Simulation summary

Pu2(CN2)N2 (space group P-3m1) by r2SCAN → ⟨V_Bader⟩(Pu) 17.4 Å³, ⟨V_Bader⟩(C) 7.9 Å³, ⟨V_Bader⟩(N) 14.9 Å³
Bi2O3 (space group P21/c), Bi self-interstitial (Bi_{i}), in the growth that favours it most by r2SCAN with HSE06 band edges (remark: further charges may be stable) → defect formation energy at the valence band maximum (q = +2) -0.48 eV, defect formation energy at the valence band maximum (q = +1) 1.21 eV